Simulation summary

hydroxylated (101) face of α-cristobalite SiO₂ with 4.9 OH nm⁻² present as single silanols, band of the C-C stretch of CH bonded to two C and Hf (mixed with the bend of CH bonded to two C and Hf; the higher in wavenumber of 2 such; 4 modes per cell) at the reacting site after the step O-Hf(C5H5)2Cl* + H2O → O-Hf(C5H5)2(OH)* + HCl (earlier: HfCp2Cl2 binds at O-H and loses Cl as HCl), cell covering 1.6 square nanometres by r2SCAN+rVV10 (remark: the product may have lower forms) → average length of the stretching bonds 1.415 Å, bond-parallel Cartesian force constant k∥ between the two bonded atoms 29.2 eV/Å²
β-Si₃N₄(0001) covered with NH₂ (6.0 nm⁻²) and NH (6.0 nm⁻²), band of the antisymmetric N-H stretch of weakly hydrogen-bonded NH2 bonded to Si (one mode per cell) at the reacting site before the step N-H* + B2H6 → N-B2H5* + H2, cell covering 1.5 square nanometres by r2SCAN+rVV10 → average length of the stretching bonds 1.011 Å, bond-parallel Cartesian force constant k∥ between the two bonded atoms 41.9 eV/Å², H···N hydrogen-bond length 2.24 Å
a-InGaZnO₄ with 6.9 surface OH sites per nm², band of the O-H stretch of hydrogen-bonded OH bonded to Ga and In (one mode per cell) at the reacting site before the step O-SiH2(NHtBu)* + H2O → O-SiH2(OH)* + tBuNH2 (earlier: SiH2(NHtBu)2 binds at O-H and loses NHtBu as tBuNH2), cell covering 1.2 square nanometres by r2SCAN+rVV10 (remark: one small patch, and a learned potential made the glass) → average length of the stretching bonds 0.991 Å, bond-parallel Cartesian force constant k∥ between the two bonded atoms 36.2 eV/Å², H···N hydrogen-bond length 1.88 Å
bare (1̄11) surface of monoclinic HfO₂, band of the antisymmetric C-H stretch of CH3 bonded to N (the 3rd highest in wavenumber of 3 such; 2 modes per cell) at the reacting site after the step SiMe2(NMe2)2 → SiMe2(NMe2)* + NMe2*, cell covering 1.3 square nanometres by rev-vdW-DF2 (remark: the product may have lower forms) → average length of the stretching bonds 1.114 Å
bare Ru(0001), band of the C-O stretch of CO bonded to W (the higher in wavenumber of 2 such; one mode per cell) at the reacting site before the step W(CO)5* → W(CO)4* + CO* (earlier: W(CO)6 dissociates at its bond to CO), 1.0 nm² cell by r2SCAN+rVV10 → average length of the stretching bonds 1.144 Å, bond-parallel Cartesian force constant k∥ between the two bonded atoms 104.5 eV/Å²
adsorbate-free Mo(110), band of the C-C stretch of CH bonded to two C, Mo and Pt (mixed with the bend of CH bonded to two C and three Mo; skeletal bend at CH bonded to two C and three Mo; the lower in wavenumber of 2 such; one mode per cell) at the reacting site after the step Pt(MeCp)Me3 → Pt(MeCp)Me2* + Me*, cell covering 1.1 square nanometres by rev-vdW-DF2 (remark: other bonds also changed, which the equation doesn't show; the product may have lower forms) → average length of the stretching bonds 1.571 Å